Computed values

According to r2SCAN, an O vacancy–F complex near the amorphous Al2O3/bixbyite In2O3(001) interface (2.4 Å from interface 1, on the bixbyite In2O3 side) (remark: one site in one model; shallow levels aren't counted) has a most stable charge state from the valence-band maximum to the conduction-band minimum of bixbyite In2O3 of 1 e.